Computed values

tetragonal Tl$_2$MnSnTe$_4$ (I$\bar{4}$2m), (100) surface plane, 4.2 Å film by HISS (remark: not the ground state) => calculated bandgap 1.30 eV
tetragonal FeIrRhPd (P4mm) by r2SCAN meta-GGA => DOS within ~0.4 eV of E$_F$ 0.930 states/eV per atom, largest atomic spin magnetic moment 3.221 μB
monoclinic SnGe$_8$C (Cm), Al$_{\mathrm{Ge}}$ (site 4 of 8), 1 in 24 by PET-OMAD-S (machine-learned potential) => substitution energy E$_{sub}$ 0.38 eV
ZrCuSi (Pnma) by r2SCAN meta-GGA => DOS within ~0.4 eV of E$_F$ 0.409 states/eV per atom
tetragonal Ba$_4$Mg$_3$Ag (P4/mmm) by HSE06 hybrid DFT => calculated bandgap 0.00 eV
tetragonal Cu$_2$MnSiS$_4$ (I$\bar{4}$2m), Va$_{\mathrm{Si}}^{×}$, 32-atom cell, from the pure elements by r2SCAN meta-GGA => energy of formation 3.87 eV
triclinic Hf$_3$Sb (P1), Sn$_{\mathrm{Sb}}$, 1 in 8 by r2SCAN meta-GGA => a 5.671 Å, length of lattice vector b 8.413 Å, lattice parameter c 8.417 Å, mean dopant-site bond length (CN = 9) 2.946 Å, ΔV/V (per-atom volumes) 0.193 %
tetragonal Y$_2$CoNi$_4$Ge$_3$ (P$\bar{4}$m2), Al$_{\mathrm{Ge}}$ (5-fold site), 1 in 9 by BEEF-vdW => DOS within ~0.4 eV of E$_F$ 0.803 states/eV per atom, spin polarization near the Fermi level -18.94 %, net spin magnetization integrated over the cell 6.335 μB, largest atomic spin magnetic moment 1.653 μB
rhombohedral Cu$_4$Al$_3$ (R3m), (11$\bar{2}$0) surface plane, 4.1 Å film by OFR2 => E$_{vac}$ − E$_F$ 4.36 eV
orthorhombic Ag$_5$Al (Cmmm), Va$_{\mathrm{Ag}}^{×}$ (site 3 of 3), 36-atom cell by r2SCAN meta-GGA => DOS within ~0.4 eV of E$_F$ 0.292 states/eV per atom
tetragonal Zr$_4$FeGa (P4/mcc) by r2SCAN meta-GGA => average volume per atom 19.8 Å3/atom
Ac2Cu2O5 (C2/m), (100) surface, 12.7 Å film by r2SCAN meta-GGA => calculated bandgap 0.00 eV
MoCu (P4/mmm) by r2SCAN+rVV10 => DOS within ~0.4 eV of E$_F$ 0.649 states/eV per atom
trigonal GaB$_2$P$_2$Sb (P3m1), Sb$_{\mathrm{B}}^{×}$ (next to 3 P and 1 Sb), 24-atom cell by HSE06 hybrid DFT => calculated electronic gap between occupied and empty levels 0.000 eV
ScAuCuGa (F-43m), (110) surface, 6.7 Å film by GGA-PBEsol => surface energy γ 1.33 J/m^2
orthorhombic CaAg$_2$GeS$_4$ (I222) by GGA-PBEsol (remark: without LO-TO splitting) => maximum zone-center phonon frequency (no LO-TO splitting) 382 1/cm
MgSc2Ge2 (P4/mbm), neutral Ge vacancy, 30-atom cell, from the pure elements by r2SCAN meta-GGA => energy of formation 2.33 eV
orthorhombic Sc$_7$Co$_2$Se$_2$ (Imm2), Bi$_{\mathrm{Sc}}$ (next to 3 Se), 1 in 21 by r2SCAN meta-GGA => DOS within ~0.4 eV of E$_F$ 0.709 states/eV per atom
trigonal Sr$_3$Ti$_2$RhO$_9$ (P$\bar{3}$m1), Bi$_{\mathrm{Ti}}$, 1 in 6 by r2SCAN meta-GGA => a 5.578 Å, lattice parameter c 6.827 Å, mean dopant-site bond length (CN = 6) 2.047 Å, ΔV/V (per-atom volumes) 2.727 %
tetragonal Mg$_3$RhAg$_2$ (P4/mmm) by HSE06 hybrid DFT (remark: doubtful: it includes the strain energy of another functional's geometry) => E$_{form}$ -0.39 eV atom⁻¹
Rb2KCoH6 (Fm-3m) by PET-OMat-S+D3(BJ) (machine-learned potential) => longitudinal wave velocity of the polycrystalline aggregate 4.008 km s⁻¹, polycrystalline transverse sound velocity 2.329 km s⁻¹, elastic Debye temperature θ$_D$ 317.5 K
CoPd2Al3 (P4/mmm), (101) surface, 11.1 Å film by PET-OMat-S (machine-learned potential) => surface energy γ 1.68 J/m^2
monoclinic In$_7$GaAs$_7$Sb (Cm), Va$_{\mathrm{As}}^{×}$ (site 4 of 5), 32-atom cell, from the pure elements by vdW-DF2 (remark: doubtful: it includes the strain energy of another functional's geometry) => energy of formation 1.12 eV
tetragonal CrBr$_2$ (P4$_2$/mnm), (001) surface plane, 5.6 Å film by GGA-PBEsol => net magnetization 1.33 μB/atom
theta-CuGa2 (P4/mmm), (001) surface, 17.3 Å film by r2SCAN meta-GGA => mean nearest-neighbor separation 2.565 Å, film thickness (nucleus to nucleus) 15.08 Å, separation of the closest pair of atoms 2.507 Å
rhombohedral ScCuOS (R$\bar{3}$m), (11$\bar{2}$0) surface plane, 9.0 Å film by r2SCAN+rVV10 => IP 4.95 eV
monoclinic Sr$_3$LaAg$_2$Zn$_2$ (Cm) by GGA-PBEsol => average volume per atom 29.0 Å3/atom
U$_2$O$_4$BrCl, isolated sheet by r2SCAN meta-GGA => net magnetization 0.25 μB/atom
triclinic ordered Ge$_{1.5}$Si$_{2.5}$C$_3$ (P1), N$_{\mathrm{C}}$ (site 6 of 6), 1 in 12 by MACE-MPA-0 (machine-learned potential) => substitution energy E$_{sub}$ -0.95 eV
rhombohedral Ba$_2$AuO$_2$Br (R$\bar{3}$m), (11$\bar{2}$0) surface plane, 6.4 Å film by r2SCAN meta-GGA => electron affinity χ 1.49 eV
monoclinic SnGeS$_3$ (P2$_1$/c), isolated sheet, 1 layer by HSE06@PBE => IP 6.09 eV
Ba2Ag4Bi3Sb (P-4m2), neutral Ba vacancy, 30-atom cell by r2SCAN meta-GGA => mean outward relaxation of the nearest neighbours around the defect -0.012 Å, largest atomic shift in the host crystal 0.059 Å